Computed values

bare CoSi2(111), ending in a Si-Co-Si trilayer, Si atom (in C8H21N2Si; bonded to H and 2 N, and to Co of the surface) of reacted SiH2(NHtBu)2 (split into C8H21N2Si (on Co and Si) and H (on Co and Si)), coverage 0.91 per nm² by RPBE ΔSCF on r2SCAN+rVV10 geometries (remark: not checked against measurements; other products may be lower) → core-level Si 2p3/2 binding-energy shift (relative to Si bonded to 2 H and 2 N in gaseous SiH2(NHtBu)2, after adding the adsorbate-free surface's work function) -0.78 eV
bare α-Al2O3(0001), Si atom (in C3H9Si; bonded to 3 C, and to O of the surface) of the adsorbed product of the step SiMe3(NMe2) → SiMe3* + NMe2*, coverage 0.73 per nm² by HSE06 ΔSCF on r2SCAN+rVV10 geometries (remark: not checked against measurements; the product may have lower forms) → core-level Si 2p3/2 binding-energy shift (relative to Si bonded to N and 3 C in gaseous SiMe3(NMe2)) -0.49 eV
dehydrated amorphous SiO2 with strained, exposed Si sites and 1.4 free OH/nm², Si atom (in SiH3; bonded to 3 H, and to O of the surface) of reacted SiH4 (split into SiH3 (on O) and H (on Si)), 0.69 nm⁻² coverage by r2SCAN ΔSCF on r2SCAN+rVV10 geometries (remark: not checked against measurements; one small patch, and a learned potential made the glass; the surface is metastable, as it has a lower form; other products may be lower) → core-level Si 2p3/2 binding-energy shift (relative to Si bonded to 4 H in gaseous SiH4) 0.61 eV, initial-state part of the Si 2p3/2 shift (relative to Si bonded to 4 H in gaseous SiH4) 1.47 eV, final-state (screening) part of the Si 2p3/2 shift (relative to Si bonded to 4 H in gaseous SiH4) -0.86 eV
bare amorphous InGaZnO4, Si atom (bonded to 4 Cl, and to O of the surface) of intact adsorbed SiCl4, coverage 0.86 per nm² by PBEsol ΔSCF on r2SCAN+rVV10 geometries (remark: not checked against measurements; one small patch, and a learned potential made the glass; at best metastable, as a reacted form is lower) → core-level Si 2p3/2 binding-energy shift (relative to Si bonded to 4 Cl in gaseous SiCl4) -1.00 eV